DFT results

Tl2HgSnTe4 [I-42m], (100) surface, 12.6 Å film by optB88-vdW (remark: doubtful: it includes the strain energy of another functional's geometry) => γ_surf 0.30 J/m²
Mg6RhAg(100) slab [I4/mmm, #139], 6.8 Å thick by DFT-PBEsol => γ_surf 0.97 J/m²
YScAgCu(110) slab [P4mm, #99], 4.8 Å thick by PET-OMat-S (machine-learned potential) => γ_surf 0.91 J/m²
In2GaP2As [I-4m2], (100) surface, 6.1 Å film by MACE-MPA-0 (machine-learned potential) => γ_surf 0.56 J/m²
Pb4CdS5 [Immm], (001) surface, 10.3 Å film by r2SCAN+SOC (remark: doubtful: it includes the strain energy of another functional's geometry) => γ_surf 0.65 J/m²
RbGaP(010) slab [C2/m, #12], 9.9 Å thick by r2SCAN+SOC => γ_surf 0.40 J/m²
LuO2(010) slab [C2/m, #12], 3.6 Å thick by DFT-PBEsol => γ_surf 1.33 J/m²
VMo4Ge3(101) slab [I4/mcm, #140], 6.5 Å thick by DFT-HSE06 (remark: doubtful: it includes the strain energy of another functional's geometry) => γ_surf 2.07 J/m²
ordered Cs0.2Rb0.8I(11-20) slab [R-3m, #166], 5.2 Å thick by DFT-HSE06 => γ_surf 0.14 J/m²
HfZrMoIr(110) slab [F-43m, #216], 9.2 Å thick by r2SCAN+SOC (remark: doubtful: it includes the strain energy of another functional's geometry) => γ_surf 2.42 J/m²
HfNbN2(110) slab [Pbcm, #57], 8.0 Å thick by HISS+SOC (remark: doubtful: it includes the strain energy of another functional's geometry) => γ_surf 2.57 J/m²
Fe2Pd6Ag(001) slab [C2/m, #12], 7.6 Å thick by DFT-HSE06 (remark: doubtful: it includes the strain energy of another functional's geometry) => γ_surf 1.66 J/m²
tetragonal CsAuBr3 perovskite [I4/mmm], (100) surface, 15.3 Å film by PET-OMat-S (machine-learned potential) => γ_surf 0.06 J/m²
Ti3MoC3 [Cmcm], (001) surface, 10.7 Å film by DFT (LDA) (remark: doubtful: it includes the strain energy of another functional's geometry) => γ_surf 2.18 J/m²
Ta3V [Fm-3m], (110) surface, 9.1 Å film by DFT-r2SCAN => γ_surf 2.47 J/m²
Zr2NiCu [P21/m], (001) surface, 5.9 Å film by DFT (LDA) (remark: doubtful: it includes the strain energy of another functional's geometry) => γ_surf 2.34 J/m²